a constant relaxation time in r2SCAN with spin-orbit coupling run on Y3HfPt4PbBi3 (P-43m), temperature: 300, doping: 20 finished: thermopower at 300 K for electron doping of 10²⁰ cm⁻³ within the constant scattering time approximation = -72 uV/K, p-type Seebeck coefficient S (CRTA, p = 10²⁰ cm⁻³, T = 300 K) = 78 uV/K
a constant relaxation time in r2SCAN run on cubic CaMg15Si8 (F-43m), temperature: 300, doping: 20 finished: thermopower at 300 K for electron doping of 10²⁰ cm⁻³ within the constant scattering time approximation = -116 uV/K, p-type Seebeck coefficient S (CRTA, p = 10²⁰ cm⁻³, T = 300 K) = 204 uV/K